Task: estimate the DD-PBE0 on HSE06 geometries result for Ga-site Nb (Nb(Ga)) in alpha-GaN (charge +1, spin 1/2, about C1 symmetry, nucleus: Ga with 4 N at 1.93 to 1.96 Å, 3.28 Å from the atom with the most spin, the lower in isotropic coupling's size of 2 such) (remark: the isotropic part lacks core polarization).
Answer: Fermi contact term for ⁶⁹Ga 84.3 MHz and ⁶⁹Ga anisotropic hyperfine parameter b (A∥ = a + 2b) 3.75 MHz